Simulation summary

LAK with a full core hole on r²SCAN geometries gives an O atom (neighbours In at 2.19 Å (which has 6 O), In at 2.20 Å (5 O), In at 2.25 Å (6 O), In at 2.30 Å (6 O); 2.02 Å from the defect) at an O vacancy (charge +2; the missing O was bonded to 2 In and 2 Ga; nearest metals Ga at 2.3 Å, Ga at 2.3 Å, In at 2.4 Å, In at 2.4 Å and In at 3.6 Å) in amorphous indium-gallium oxide (2:1 In:Ga) (spectral broadening 1 eV, measured ZnO peak used as the energy calibration standard) (remark: not checked against measurements; a learned potential made the glass) a X-ray absorption cross-section σ at O K-edge peak 1 of 2 of 1.36 Mb and an O K-edge absorption cross section at the 2nd of 2 peaks of 0.66 Mb.
HSE06 hybrid DFT predicts that the V_Al–Cl_O pair in sapphire (Al2O3) (most favourable atomic arrangement for each defect charge) (remark: not checked against measurements) has an Ω_rel for q = -2 with E_F at the valence-band maximum of 11.3 Å^3, a relaxation volume in charge state -2 with the Fermi level at the conduction band minimum of -5.1 Å^3, a biaxial strain coefficient of the formation energy ((001) plane, tensile strain positive) in charge state -2, Fermi energy at the valence-band maximum of -417 meV/%, a strain derivative of the defect formation energy for uniaxial stress along [100] (tensile strain positive), charge state -2, E_F at the VBM, minimum over defect orientations of -186 meV/% and a strain coefficient of the formation energy (tension positive) for uniaxial loading along [100] with free lateral relaxation, most positive over orientations, charge -2, Fermi level at E_V of -70 meV/%.
LAK ΔSCF on r²SCAN geometries predicts that an O atom (neighbours In at 2.10 Å (which has 5 O), In at 2.12 Å (5 O), In at 2.30 Å (6 O), In at 2.31 Å (5 O); 2.43 Å from the defect) at an O vacancy (charge 0; the missing O was bonded to 4 In; nearest metals In at 1.9 Å, In at 2.3 Å, In at 2.5 Å, In at 2.7 Å and Zn at 3.1 Å) in amorphous indium-zinc oxide (5:1 In:Zn) (remark: not checked against measurements; a learned potential made the glass; it may ionize in a larger cell) has an O 1s BE shift vs. mean O BE of the defect-free film of 0.03 eV.
r²SCAN-D4/SMD//B3LYP-D4 with 12 explicit outer waters predicts that the displacement of H2O from [Ru(C6H5N3)(H2O)5]³⁺ by C6H5N3 to form [Ru(C6H5N3)2(H2O)4]³⁺ in aqueous solution (ligand, in any protonation state: benzotriazole) (remark: the same calculation in ωB97M-V/SMD missed its lab check; the method's mean absolute error on like measurements is 2.9 log units; a structure keeps a stray imaginary mode) has a log10 of the stability constant at 25 °C of 8.4.
RPBE//r²SCAN+rVV10 gives the etch step (*O)SiF3 + HF(g) + NH3(g) → *OH + NH3(g) + SiF4(g) (HF breaking the last Si-O back bond, with NH3 as the proton's relay; once the site has reacted with 2 HF) on a-SiO2 with 4.1 F atoms/nm² (scission of the 1.60 Å bond at the Si with starting bonds Si-F 1.56, 1.57, 1.57 Å and Si-O 1.60 Å, in-plane cell area 1.45 nm²) (remark: r2SCAN+rVV10 missed its lab check on barriers; a barrierless path may exist; a higher saddle may lie on the way; one patch of a glass that a learned potential made; one site of one small amorphous model; the saddle covers only a later part of the step; the saddle covers only part of the step; the surface is metastable, as it has a lower form) a ΔE‡_rev (adsorbed products → TS) of 0.31 eV.
ωB97M-V//ωB97X-D3(BJ) gives the gas-phase protolysis Nb((CH3)3CN)(N(CH3)2)3 + (CH3)3CNH2 → Nb((CH3)3CNH)((CH3)3CN)(N(CH3)2)2 + HN(CH3)2 (remark: this method missed its lab check on transition metals' reaction enthalpies) a heat of reaction ΔH at 298 K of -1.7 kJ mol⁻¹, a free enthalpy of reaction Δ_rG at 100 °C and 1 bar of -0.7 kJ mol⁻¹, a free enthalpy of reaction Δ_rG at 200 °C and 1 bar of 0.2 kJ mol⁻¹, a free enthalpy of reaction Δ_rG at 300 °C and 1 bar of 1.2 kJ mol⁻¹ and a free enthalpy of reaction Δ_rG at 400 °C and 1 bar of 2.3 kJ mol⁻¹.
DD-PBE0 on HSE06 geometries gives the Si_Hf–N_O pair in ferroelectric orthorhombic HfO2 (charge 0, spin 1/2, on the O site with 3 Hf at a mean 2.10 Å, about C1 symmetry, nucleus: Si with 4 O at 1.69 to 1.97 Å and 1 N at 1.83 Å, part of the defect, 1.83 Å from the atom with the most spin) (remark: this charge is never the stable one; the electron may be partly the host's own; the isotropic part lacks core polarization) a ²⁹Si isotropic hf coupling (A_xx + A_yy + A_zz)/3 of 40.4 MHz and a ²⁹Si anisotropic hyperfine parameter b (with A∥ = a + 2b) of 0.82 MHz.
r²SCAN+rVV10//rev-vdW-DF2 gives the reaction CH3CCH2* → CH2CCH2* + H* on Al-terminated NiAl(100) (remark: the same calculation in rev-vdW-DF2 missed its lab check) a barrier height from the adsorbed reactant to the transition state of 1.00 eV.
RPBE predicts that a single P adatom on bare RuAl(110) (remark: not checked against measurements) has an adatom adsorption energy E_ads (gas-phase atom as zero, negative if bound) of -4.877 eV.
rev-vdW-DF2 gives an ordered monolayer of the carboxylic acid C7H6O2 (R-COOH → RCOO* + ½ H2, R = phenyl) on adsorbate-free Nb(110) surface (Γ = 4.34 molecules nm⁻², 2/cell) (remark: this kind of calculation missed its lab check; such tilts were far too large; a carboxylate has bent over, and binds through its carbon too) an average cant angle of the tails, measured from the surface normal of 17 degrees.
rev-vdW-DF2 predicts that the reaction H2* → 2 H* on Al-terminated γ-TiAl(110) precovered with 11.0 Cl per nm² (surface cell area 1.37 nm²) (remark: this method missed its lab check on clean surfaces' barriers; the surface itself rearranges; the layer rearranges into a lower form than its reference; the layer has a lower arrangement that the search missed; the barrier may be too high, as the path starts above the reactants' lowest state; counts from the reactant's rearranged layer; the top may be too high, as its layer is in a higher form than the reactant's; may include a further rebuilding of the surface; the layer is metastable; the saddle is mainly another motion than the bond's breaking) has a barrier height from the adsorbed reactant to the transition state of 1.60 eV.
HSE06 hybrid DFT predicts that the V_N–Mg_Al pair in wurtzite AlN (charge +1, spin 1/2, about Cs symmetry, nucleus: Al with 4 N at 1.87 to 1.92 Å, 2.98 Å from the atom with the most spin, mean of 2 alike) has a ²⁷Al quadrupolar coupling constant of -3.07 MHz, a η of 0.88, a net unpaired spin inside the atomic Voronoi polyhedron of 0.003 electrons, a s-orbital spin population in the atom's PAW sphere of 0.001 electrons, a site-projected net spin of p character (PAW sphere) of 0.001 electrons and an integrated d spin density inside the atomic PAW sphere of 0.001 electrons.
binary-encounter-Bethe (BEB) theory on Hartree-Fock orbitals with an ωB97M-V threshold gives gaseous Si(NMe2)3 (name: tris(dimethylamido)silicon) (remark: this method missed its lab check) a peak total electron-impact ionisation cross-section of 26.3 Å².
r2SCAN meta-GGA gives a single interstitial Y atom in a-In2O3 (E_F at midgap) (remark: not checked against measurements; a learned potential made the glass) an energetically favored charge state of 3 e.
RPBE//rev-vdW-DF2 predicts that the reaction Al(CH3CH(CH2)CH3)2(acac)* → Al(CH3CH(CH2)CH3)2* + acac* on Al/Cu-terminated θ-CuAl2(101) (acac: acetylacetonate) (remark: this method puts whole depositions too far uphill) has a reaction energy at infinite separation of the adsorbed species of -0.40 eV.
PBEsol ΔSCF on r²SCAN geometries gives the V_P–Mg_In pair in ZB InP (charge +2, atom: P with 1 Mg at 2.44 Å and 3 In at 2.53 to 2.57 Å, 2.4 Å from the defect) (remark: such values missed their lab check, which had only other elements; one k-point can split like atoms by about 0.3 eV) a P 2p core-level shift relative to the perfect crystal of 0.10 eV.
rev-vdW-DF2 gives the splitting of an adsorbed H2 molecule into 2 H adatoms on F-precovered Ir(211), F coverage 14.6 nm⁻² (surface cell area 1.09 nm²) (remark: this method missed its lab check on clean surfaces' barriers; the layer has a lower arrangement that the search missed; the layer rearranges into a higher form than its reference, and a lower one may exist; getting through the layer probably has a higher barrier) a barrier height from the adsorbed reactant to the transition state of 0.17 eV and an apparent activation energy relative to the gas-phase reactant of 0.11 eV.
harmonic transition-state theory on RPBE//rev-vdW-DF2 gives the reaction SiH3Cl* → SiH3* + Cl* on Ni/Si-terminated NiSi(111) precovered with 0.6 iPr-dad per nm² (1.54 nm² cell, iPr-dad: 1,4-diisopropyl-1,4-diazabutadiene) (remark: the saddle is mainly another motion than the bond's breaking; further bonds break past the saddle) a common logarithm of the rate constant of the back reaction in s⁻¹ per site, at 300 °C and unit coverages of -1.2 and a log10 of the probability of reaction per impinging gas molecule at 300 °C, provided the layer does not block it of -6.8.
ωB97M-V/C-PCM//B3LYP-D4 gives the oxidation of the Ge–H bond in GeH3-H by ClO⁻ in water (oxidation in a single elementary step, 1 molar etchant, 3 more waters included explicitly) (remark: this method missed its lab check; the change with temperature is unreliable; B3LYP-D4 and ωB97M-V disagree, so the saddle may be misplaced; only the oxidant's O transfer was searched, and its Cl transfer may be much faster; ωB97M-V's barriers for Ge and SiGe are far above those from measured etch rates) a log₁₀(k_TST/s⁻¹) per bond (80 °C, [etchant] = 1 M) of -7.9.
HSE06 on r²SCAN geometries predicts that Na-substituted ZnSe (F-43m, Zn-site dopant fraction 6.25%, dopant concentration 1.4×10²¹ cm⁻³) (without spin-orbit coupling, periodic arrangement of neutral dopant atoms, undoped bulk r2SCAN cell dimensions) (remark: this method missed its lab check) has an increase in the optical absorption threshold energy of 0.493 eV, a hole optical effective mass of 0.814 m_e and a Drude plasma frequency of 1.53 eV.
rev-vdW-DF2 gives an ordered monolayer of the carboxylic acid C8H8O2 (R-COOH → RCOO* + H*, R = benzyl, H* on a surface anion) on clean (-111) surface of monoclinic ZrO2 (Γ = 2.25 molecules nm⁻², 1/cell) an average number of bonds to the surface of 2 per molecule and a mean bond length between adsorbate O and surface Zr of 2.24 Å.
LAK with a full core hole on r²SCAN geometries gives an O atom (neighbours Zn at 1.94 Å (which has 5 O), In at 2.10 Å (6 O), In at 2.14 Å (6 O), In at 2.28 Å (5 O)) in amorphous In-Zn oxide (In:Zn = 1:2) (defect-free, quenched sample 5, 1 eV broadening, energy scale calibrated to ZnO's measured peak) (remark: not checked against measurements; a learned potential made the glass) a X-ray absorption cross-section σ at O K-edge peak 1 of 3 of 0.84 Mb, an O K-edge absorption cross section at the 2nd of 3 peaks of 0.70 Mb and an O K-edge NEXAFS cross section at the 3rd of 3 maxima of 0.71 Mb.
DFT (PBEsol) predicts that the band of the bend of NH bonded to two Si (the higher in wavenumber of 2 such; one mode per cell) at the reacting site before the step N-MoF5* + N2H4 → N-MoF4(NHNH2)* + HF (earlier: MoF6 binds at N-H and loses F as HF; one surface proton had also moved) on β-Si3N4(0001) covered with NH2 (6.0 nm⁻²) and NH (6.0 nm⁻²) (cell area 1.5 nm²) (remark: not checked against measurements) has an I_IR per cell (E ⊥ surface) of 5.8 km/mol.
r2SCAN meta-GGA gives an O atom (neighbours Zn at 1.93 Å (which has 4 O), Zn at 1.98 Å (4 O), Zn at 1.99 Å (3 O), Zn at 2.23 Å (4 O); 3.94 Å from the defect) at an O vacancy (charge +2; the missing O was bonded to 4 Zn; nearest metals Zn at 2.0 Å, Zn at 2.2 Å, Zn at 2.6 Å, Zn at 2.9 Å and Zn at 3.3 Å) in amorphous gallium-zinc oxide (1:5 Ga:Zn) (remark: not checked against measurements; a learned potential made the glass; without the cell's charged background, about 0.2 eV higher per unit of positive charge; with the core hole its sign may differ) an O 1s XPS binding energy shift (initial-state approximation) referenced to the mean of all O sites in the defect-free film of 0.53 eV and an initial-state O 1s core-level shift (CLS) from the same atom's binding energy in the pristine structure of 0.82 eV.
LAK on r²SCAN geometries gives an O atom (bonded to 2 In and 1 Ga; 2.83 Å from the defect) at an O vacancy holding one H (charge +1; as H on metal; the missing O was bonded to 1 In, 2 Ga and 1 Zn; nearest metals Ga at 2.0 Å, Zn at 2.1 Å, In at 2.3 Å, Ga at 2.4 Å and Ga at 3.4 Å) in amorphous In-Ga-Zn oxide (In:Ga:Zn = 2:3:1) (remark: such values missed their lab check; a learned potential made the glass; includes a lasting rearrangement of the glass) a ¹⁷O C_Q of 4.10 MHz.
r²SCAN+rVV10 gives a shorted capacitor of polar (Pca21) Hf0.5Zr0.5O2 (001) between Ti-ended TiN(111) electrodes (8 cation planes thick, ordered alloy, rock-salt TiN strained to fit the film, abrupt single-domain model, polarization counted from cubic fluorite, with 1/2 O removed and 1/2 F added for each outermost cation at its top interface, polarized away from the top interface, at the interface that the polarization points away from) (remark: not checked against measurements; the film became distorted at an interface) a greatest out-of-plane protrusion of the film's O atoms past its interfacial cation layer of 1.66 Å.
RPBE//rev-vdW-DF2 gives the reaction SiH2Cl2* → SiH2Cl* + Cl* on Si-terminated PtSi(011) (axes b < a < c) precovered with 17.7 Pt per nm² (1.58 nm² cell) (remark: an adsorbed state may be short-lived; it may split as it lands; the path may rise further; only an estimate, as no saddle converged; further bonds break past the saddle; the reactant is unbound in this method, so this means little) a barrier height from the adsorbed reactant to the transition state of 0.08 eV.
CCSD(T)//ωB97X-D3(BJ) gives gas-phase protolytic ligand exchange between Ga(CH3)3 and CH3CH(CH3)OH forming Ga(CH3CH(CH3)O)(CH3)2 and CH4 a heat of reaction ΔH at 298 K of -92.6 kJ mol⁻¹.
r2SCAN meta-GGA gives the asymmetric 61.9° grain boundary (1 -5 5)/(-7 -1 1) (Σ17) in L12 Al3Li an excess volume per unit area of 0.25 Å.
HSE06 + one-dimensional multiphonon theory predicts that the point defect Tc_Ti in rutile (O2Ti) (spin magnetic moments of 0 and 1 μB in charge states +3 and +2, respectively) (remark: depends on the cell's size; the host also self-traps holes; other routes probably dominate; such values missed their lab check badly, and real capture can be far faster) has a σ_p (direct multiphonon, 300 K, q = +2) of 7.7e-20 cm², a σ_p (direct multiphonon, 150 K, q = +2) of 9.2e-20 cm², a σ_p (direct multiphonon, 450 K, q = +2) of 6.6e-20 cm², a direct multiphonon rate coefficient for hole capture at room temperature into the defect with initial charge q = +2 of 5.6e-13 cm³/s and an activation energy of the hole capture cross section near 300 K for charge state +2 of -0.01 eV.
PBE0-D3(BJ)/SMD//B3LYP-D4 gives Y–O bond cleavage in YF2(H2O)-OY(OH)2(H2O) (a cluster model of Y2O3) by H3PO4 in aqueous solution (3 extra explicit H2O, [etchant] = 1 M, incoming ligand coordinates to the metal first) (remark: this method missed its lab check; includes the metal's uptake of water; the metal may hold too few waters; forms with a further bridge, which can be much lower, were left out) a Gibbs energy change ΔG for forming the prereaction complex from the separated reactants at 25 °C of -130.8 kJ mol⁻¹, a relative Gibbs energy of TS1 (Y-O formation, 25 °C, separated reactants taken as zero) of -124.7 kJ mol⁻¹, a free energy of intermediate 1 (bond not yet cleaved, new ligand other than water bound to the metal) at 25 °C with respect to the separated reactants of -155.5 kJ mol⁻¹, a Gibbs free energy change ΔG on going from the separated reactants to the second TS (Y–O bond formation) at 25 °C of -137.9 kJ mol⁻¹, a ΔG(separated reactants → Int2) at 25 °C, with the bond still intact and a new ligand other than water on the metal of -155.5 kJ mol⁻¹ and a G(product complex) − G(separated reactants) at 25 °C of -132.5 kJ mol⁻¹.
B2GP-PLYP-D3(BJ)//ωB97X-D3(BJ) predicts that the gas-phase ion-pair formation e⁻ + Fe(C2Me2)(CO)4 → Fe(CO)4⁻ + MeC≡CMe⁺ + e⁻ (C2Me2: 2-butyne) (remark: not checked against measurements; the double hybrid and the other functionals disagree; spin-contaminated) has a minimum energy thermochemically required for the reaction at 0 K of 9.74 eV.